{"compound": "Si(001)-(2×1):H at an in-plane strain of +3.0%", "system": "neutral In atom on Si's site, cell cross-section 2.51 nm² parallel to the surface", "method": "r²SCAN+rVV10", "mean length of the In atom's bonds to the host (in the sixth atomic layer) [Å]": 2.56, "mean length of the In atom's bonds to the host (in the ninth atomic layer) [Å]": 2.55, "mean length of the In atom's bonds to the host (in the top atomic layer, without that site's H) [Å]": 2.58}
{"compound": "bare GaAs (001) face with the α variant of the centered 4×4 reconstruction", "system": "neutral In atom on Ga's site, cell cross-section 1.28 nm² parallel to the surface", "method": "r²SCAN+rVV10", "mean length of the In atom's bonds to the host (in the top atomic layer) [Å]": 2.59, "mean length of the In atom's bonds to the host (in the third atomic layer) [Å]": 2.62, "mean length of the In atom's bonds to the host (in the fifth atomic layer) [Å]": 2.59, "mean length of the In atom's bonds to the host (in the seventh atomic layer) [Å]": 2.59, "mean length of the In atom's bonds to the host (in the ninth atomic layer) [Å]": 2.58}